{"formula": "Au1 La1 S1 Sr1 Te2(010) surface", "sg": "Cmcm, #63", "case": "film thickness 7.2 Å", "xc": "TM", "ionisation energy [eV]": 4.11}
{"formula": "Bi1 Ga1 Se3(010) surface", "sg": "P21/m, #11", "case": "film thickness 3.9 Å", "xc": "r2SCAN meta-GGA", "ionisation energy [eV]": 6.09}
{"formula": "Al1 In1 S2 Se1", "sg": "Cmc21, #36", "case": "two-dimensional structure, 2 layers thick", "xc": "DFT-LDA", "ionisation energy [eV]": 6.60}
{"formula": "S5 Sc4 Se1(010) surface", "sg": "C2/m, #12", "case": "film thickness 5.5 Å", "xc": "r2SCAN meta-GGA", "ionisation energy [eV]": 5.37}
{"formula": "BaGaAl", "sg": "P-6m2", "case": "(11-20) surface, 4.4 Å film", "xc": "vdW-DF-C09", "ionisation energy [eV]": 2.43}
{"formula": "bismuth selenoiodide(010) surface", "sg": "Pnma, #62", "case": "film thickness 8.5 Å", "xc": "HSE06@PBE", "ionisation energy [eV]": 6.41, "measured": "BiSeI (Pnma): ionisation energy = 6.3 eV (approximate; BiOI contamination observed on sample surface)"}
{"formula": "Al1 B1 N1 P1(11-20) surface", "sg": "P3m1, #156", "case": "film thickness 9.5 Å", "xc": "DFT (PBEsol)", "ionisation energy [eV]": 5.05}
{"formula": "Be1 Si1 Te4 Tl2(100) surface", "sg": "I-42m, #121", "case": "film thickness 4.2 Å", "xc": "HSE06 hybrid DFT", "ionisation energy [eV]": 5.61}
{"formula": "Cd1 Pb3 S4(100) surface", "sg": "Imm2, #44", "case": "film thickness 8.1 Å", "xc": "HSE06 hybrid DFT", "ionisation energy [eV]": 5.29}
{"formula": "ZrSnSe4", "sg": "P2/c", "case": "sheet, 1 layer", "xc": "rev-vdW-DF2", "ionisation energy [eV]": 6.13}
{"formula": "Rb4OBr2", "sg": "I4/mmm", "case": "(100) surface, 10.8 Å film", "xc": "r2SCAN meta-GGA", "ionisation energy [eV]": 2.30}
{"formula": "Ca2 O6 Sb1 Sc1(010) surface", "sg": "P21/c, #14", "case": "film thickness 11.3 Å", "xc": "DFT (PBEsol)", "ionisation energy [eV]": 6.21}